DFT-r2SCAN predicts that Ca3Sc2TaN6 in C2/m, #12 has a bulk modulus K of 169 GPa.
r2SCAN+rVV10 predicts that yellow InCl has a bulk modulus K of 20 GPa.